Task: estimate the TM result for a neutral missing titanium atom (site 2 of 2) in Hf₃Ti₂VN₆ [P3m1, no. 156] (48-atom cell, chemical potentials of the pure elements) (remark: doubtful: it includes the strain energy of another functional's geometry).
Answer: formation energy 3.46 eV

Q: What does DFT-PBEsol give for a neutral interstitial oxygen atom in Cd₃Zn₅S₂Te₆ [Cm, no. 8] (32-atom cell, chemical potentials of the pure elements)?
A: The formation energy is -0.71 eV.

Task: estimate the DFT-PBEsol result for a neutral Cu vacancy in Rh4CuZn3 [I4/mmm] (32-atom cell, from the pure elements).
Answer: formation energy 1.76 eV

Task: estimate the rev-vdW-DF2 result for a neutral F vacancy (2-fold site) in PdHF6 [C2/m] (32-atom cell, from the pure elements).
Answer: formation energy 2.40 eV

Task: estimate the DFT-r2SCAN result for a neutral missing strontium atom in Sr₄PbSe₅ [I4/m, no. 87] (30-atom cell, chemical potentials of the pure elements).
Answer: formation energy 6.92 eV

Task: estimate the DFT-r2SCAN result for a neutral missing antimony atom (site 1 of 2) in AuSn₅Sb₄ [I4/mmm, no. 139] (30-atom cell, chemical potentials of the pure elements) (remark: doubtful).
Answer: formation energy 1.00 eV

Q: What does DFT-r2SCAN give for a neutral O vacancy (4-fold site) in LiNi2IO6 [R3] (40-atom cell, from the pure elements) (remark: doubtful: it includes the strain energy of another functional's geometry)?
A: The formation energy is 2.98 eV.

Task: estimate the r2SCAN+D3(BJ) result for a neutral missing selenium atom (site 1 of 2) in Pt₂S₂SeTe [P3m1, no. 156] (36-atom cell, chemical potentials of the pure elements).
Answer: formation energy 2.03 eV

Q: What does BEEF-vdW give for a neutral Si-on-C antisite in Ti4SiC2Sb [P-6m2] (32-atom cell, from the pure elements)?
A: The formation energy is 2.97 eV.

Q: What does SevenNet-0 (machine-learned potential) give for neutral interstitial tin in Ba₂AgZn₃Sn₄ [P-4m2, no. 115] (30-atom cell, chemical potentials of the pure elements)?
A: The formation energy is 1.12 eV.

Task: estimate the DFT-PBEsol result for a neutral missing magnesium atom (next to 10 Mg and 2 Zn) in Mg₁₄ZnGa [P-6m2, no. 187] (48-atom cell, chemical potentials of the pure elements) (remark: doubtful).
Answer: formation energy 0.64 eV

Task: estimate the r2SCAN+rVV10 result for a neutral germanium-on-silicon antisite in SnGeSi₄N₈ [I-4, no. 82] (28-atom cell, chemical potentials of the pure elements).
Answer: formation energy 2.56 eV

Task: estimate the rVV10 result for a neutral missing selenium atom (site 6 of 7) in Ta₄MoS₃Se₇ [R3m, no. 160] (45-atom cell, chemical potentials of the pure elements).
Answer: formation energy 2.54 eV

Task: estimate the PET-OMAD-S (machine-learned potential) result for a neutral missing antimony atom (site 1 of 3) in In₂GaAl₃Sb₆ [P1, no. 1] (36-atom cell, chemical potentials of the pure elements).
Answer: formation energy 2.49 eV

Task: estimate the DFT-r2SCAN result for a neutral missing sodium atom in K₃NaZn₂Sn₂ [Pm, no. 6] (32-atom cell, chemical potentials of the pure elements).
Answer: formation energy 0.99 eV

Q: What does DFT-r2SCAN give for a neutral Zn vacancy in La2Zn2Al3 [P21/m] (28-atom cell, from the pure elements)?
A: The formation energy is 1.47 eV.

Task: estimate the DFT-PBEsol result for a neutral Fe-on-Rh antisite in Fe7Rh [Im-3m] (32-atom cell, Rh-rich).
Answer: formation energy -0.16 eV

Task: estimate the PET-OMat-S (machine-learned potential) result for a neutral missing zinc atom in RhAuCuZn [F-43m, no. 216] (32-atom cell, chemical potentials of the pure elements).
Answer: formation energy 1.78 eV

Q: What does DFT-PBEsol give for neutral interstitial yttrium in YPd₅Te [P4/mmm, no. 123] (28-atom cell, chemical potentials of the pure elements)?
A: The formation energy is -0.69 eV.

Task: estimate the DFT-HSE06 result for a neutral Cd vacancy in MgCdTe2 [Pmn21] (32-atom cell, from the pure elements) (remark: doubtful: it includes the strain energy of another functional's geometry).
Answer: formation energy 3.93 eV

Task: estimate the r2SCAN+D3(BJ) result for a neutral interstitial hydrogen atom in TaPtSSe₃ [P3m1, no. 156] (24-atom cell, chemical potentials of the pure elements).
Answer: formation energy 0.27 eV

Task: estimate the DFT (LDA) result for neutral interstitial arsenic in ordered AlP₀.₅As₀.₅ [P3m1, no. 156] (64-atom cell, chemical potentials of the pure elements) (remark: doubtful: it includes the strain energy of another functional's geometry).
Answer: formation energy 2.92 eV

Q: What does DFT-PBEsol give for a neutral missing iron atom (site 2 of 2) in Fe₃RhSb₈ [P2/m, no. 10] (24-atom cell, chemical potentials of the pure elements)?
A: The formation energy is 1.15 eV.

Q: What does DFT-r2SCAN give for a neutral missing scandium atom (next to 3 S and 3 Se) in ordered ScSe₀.₂₅S₀.₇₅ [P6₃/mmc, no. 194] (48-atom cell, chemical potentials of the pure elements)?
A: The formation energy is 1.33 eV.